Calculated properties

According to HISS, N_O in rutile O2Sn (total magnetic moment 2 μB for q = +1 and 1 μB for q = 0) (remark: one charge is never the lowest (negative U); such values missed their lab check) has a FWHM at 0 K of the luminescence from electron capture by a centre of charge +1 of 0.59 eV.
At the HSE06 on r2SCAN geometries level, an O atom (bonded to 1 In, 1 Ga and 2 Zn; 2.49 Å from the defect) at an O vacancy (charge 0; the missing O was bonded to 2 In and 2 Ga; nearest metals In at 1.9 Å, Ga at 2.1 Å, Ga at 2.2 Å, In at 2.4 Å and Zn at 2.9 Å) in amorphous In-Ga-Zn oxide (In:Ga:Zn = 2:1:2) (remark: such values missed their lab check; a learned potential made the glass; it may ionize in a larger cell; the sign means little, as η is near 1) shows a C_Q (e²qQ/h) of ¹⁷O of 2.49 MHz.
At the ωB97X-D3(BJ) level, gaseous RhH(Me-amd)(OH)(CO)2 (Me-amd: N,N'-dimethylacetamidinate) (remark: a species has a lower, rearranged form) shows a molecular dipole moment of 1.30 D.
At the DFT-PBEsol level, the band of the Ga-O stretch of OH bonded to Ga (mixed with the bend of OH bonded to two Zn; the lower in wavenumber of 2 such; one mode per cell) at the reacting site before the step O-HfCl3* + H2O → O-HfCl2(OH)* + HCl (earlier: HfCl4 binds at O-H and loses Cl as HCl) on amorphous InGaZnO4 with 6.9 OH per nm² (1.2 nm² cell) (remark: such values missed their lab check in r2SCAN+rVV10; one small patch, and a learned potential made the glass; other bonds also changed, which the equation doesn't show) shows a ν̃_harm of 603 cm⁻¹.
At the DFT-HSE06 level, the P_Ge–Sb_Si pair in zinc-blende GeSi (an ordered alloy, charge +1, spin 1/2, about C3v symmetry, nucleus: Si with 4 Ge at 2.38 to 2.40 Å, 6.44 Å from the atom with the most spin, mean of 3 alike) (remark: rough, as it's sensitive to the k-mesh; the isotropic part lacks core polarization) shows a ²⁹Si isotropic hyperfine coupling constant of -16.5 MHz and a silicon-29 dipolar hyperfine coupling constant (A∥ − A_iso)/2 of -1.22 MHz.
According to r2SCAN+rVV10 on rev-vdW-DF2 geometries, an ordered monolayer of the thiol C8H18S (R-SH → RS* + ½ H2, R = octyl) on bare β-Mo2N(001) (5.54 molecules per nm², 1 per cell) (remark: this kind of calculation missed its lab check; r2SCAN+rVV10's magnetism here may be an artefact; such changes were mostly too negative) has a work function change upon coating of -1.27 eV.
At the r2SCAN on r2SCAN+rVV10 geometries level, an N atom (bonded to 2 H and C, and to Si of the surface; donating an H bond to O) of intact adsorbed (3-aminopropyl)triethoxysilane on dehydrated amorphous SiO2 surface exposing strained silicon atoms and bearing 1.4 free OH groups per square nanometer (θ = 0.69 nm⁻²) (remark: one small patch, and a learned potential made the glass; the surface is metastable, as it has a lower form) shows a Bader charge on N in the ground state of -1.38 e, a Bader atomic charge q(N) in the core-hole final state, hole charge counted of -1.36 e and an increase in the adsorbate's Bader electron population with the core hole (an overestimate of the charge transfer) of 0.15.
At the dielectric-dependent r2SCAN hybrid on r2SCAN geometries level, gold on the gallium sublattice at the As-core 30° Shockley partial dislocation in GaAs (gallium arsenide) in F-43m (Burgers vector 1/6⟨112⟩, line along ⟨110⟩, glide plane (111), core structure: glide set, with its core atoms paired along the line, one defect per 16.0 Å of line) (remark: the same calculation in r2SCAN missed its lab check in Si; includes the potential of a charged line, which depends on the cell) shows a binding energy to the dislocation in charge state -1 (positive = attractive) of 1.12 eV.
At the PBE0-D3(BJ)//ωB97X-D3(BJ) level, the gas-phase adduct of Nb(OH)3F2 with H2O preceding protonolysis to Nb(OH)4F and HF (multiplicity: singlet) (remark: not checked against measurements) shows a ΔH_298 with respect to the isolated reactants of -46.7 kJ/mol.
At the PBEsol on HSE06 geometries level, the Sc_Hf–Si_Hf pair in m-HfO2 (charge 0, spin 1/2, about C1 symmetry, nucleus: Hf with 7 O at 2.05 to 2.24 Å, 3.1 Å from the atom with the most spin) (remark: a lower, rearranged state exists; the isotropic part lacks core polarization) shows a Hf-177 isotropic HFCC of -8.01 MHz and a ¹⁷⁷Hf anisotropic hyperfine parameter b (A∥ = a + 2b) of -0.36 MHz.
At the LAK on r2SCAN geometries level, ZnO (space group P63mc) with 1.39% V occupancy of the Zn sites (5.9×10²⁰ V atoms per cm³) (periodic charge-neutral doping, pristine r2SCAN lattice constants, SOC not included) (remark: the same calculation in HSE06 missed its lab check) shows an optical effective mass along the c axis (undoped host, rigid bands, same electron concentration) of 0.389 mₑ and a conductivity effective mass perpendicular to c (pristine host, rigid-band model, same electron density) of 0.403 mₑ.
According to DFT-HSE06, the Fe_Ga–Mg_Ga pair in monoclinic Ga2O3 (most stable configuration of each charge state) (remark: the supercell may bias an open shell's anisotropy; not checked against measurements) has a lowest principal elastic dipole moment at charge -1 and EF = Ev (positive sign: defect expands the lattice) of 5.3 eV, an intermediate principal component of the defect elastic dipole in charge state -1, Fermi energy at the valence-band maximum, positive for a defect that expands the host of 5.6 eV and a largest eigenvalue of the defect force-dipole tensor at charge -1, with the Fermi level at the valence band edge (positive when the defect expands the lattice) of 6.0 eV.